{"compound": "Ca4AlSn3", "space_group": "Pmm2", "method": "DFT (r2SCAN)", "λ_dip (reflectance) [nm]": 400, "reflectance at the local minimum of the reflection spectrum [%]": 43}
{"compound": "SrAg2InSn", "space_group": "Imm2", "method": "DFT (r2SCAN)", "elastic tensor component C11 [GPa]": 87.7, "elastic tensor component C12 [GPa]": 23.3, "elastic tensor component C13 [GPa]": 45.0, "elastic tensor component C22 [GPa]": 82.6, "elastic tensor component C23 [GPa]": 47.9, "elastic tensor component C33 [GPa]": 86.9}
{"compound": "Ba3Ga2Sn2", "space_group": "Immm", "method": "DFT (r2SCAN)", "volume [Å3/atom]": 35.1}
{"compound": "Fe7O8", "space_group": "P-1", "method": "r²SCAN+U", "magnetization [T]": 0.29}
{"compound": "Ba7InSb2O2", "space_group": "I4/mmm", "method": "r²SCAN+rVV10", "density of electronic states at ε_F [per eV per atom]": 0.12}
{"compound": "Ba8SrAg2", "space_group": "C2/m", "method": "DFT (r2SCAN)", "plasma frequency [eV]": 1.32, "rms Fermi velocity ⟨v_F²⟩^(1/2) [×10⁵ m/s]": 1.94, "electrical resistivity times electron MFP [×10⁻¹⁶ Ω m²]": 59.8, "ħω_p,min [eV]": 1.23, "Drude plasma energy (maximum over directions) [eV]": 1.46, "best-axis ρλ [×10⁻¹⁶ Ω m²]": 49.5}
{"compound": "TlMgNpCl6", "space_group": "P-31c", "method": "r²SCAN+rVV10", "calculated lowest direct bandgap [eV]": 1.98, "calculated E_g^SOC [eV]": 1.80}
{"compound": "Zr5AuIn4", "space_group": "P4/mmm", "method": "DFT (r2SCAN)", "remark": "metallic, and in good metals electrons carry most of the heat", "ratio of bulk to shear moduli (K/G)": 1.97, "speed of longitudinal sound waves [km s⁻¹]": 4.54, "shear wave velocity [km s⁻¹]": 2.50, "average speed of sound [km s⁻¹]": 2.78, "Debye characteristic temperature [K]": 298, "κ_L,min [W/(m·K)]": 0.69}
{"compound": "Cr5RhIr6", "space_group": "Immm", "method": "DFT (r2SCAN)", "electric field gradient V_zz at Rh [×10²¹ V/m²]": 3.70, "Rh-site field-gradient asymmetry parameter": 0.58}
{"compound": "La3Zn2Al3", "space_group": "Cmcm", "method": "DFT (r2SCAN)", "minimum Zn–Al interatomic distance [Å]": 2.68, "minimum La–Zn interatomic distance [Å]": 3.19, "minimum La–Al interatomic distance [Å]": 3.20}
{"compound": "Al2S2ICl", "space_group": "Cm", "method": "hybrid DFT (HSE06)", "calculated band gap E_g [eV]": 2.77}
{"compound": "C12H18N2O3S", "space_group": "P-1", "method": "r²SCAN+rVV10", "elastic tensor component C24 [GPa]": -4.8, "elastic tensor component C25 [GPa]": 1.6, "elastic tensor component C26 [GPa]": -3.9, "elastic tensor component C34 [GPa]": -1.8, "elastic tensor component C35 [GPa]": -0.3, "elastic tensor component C36 [GPa]": 0.9}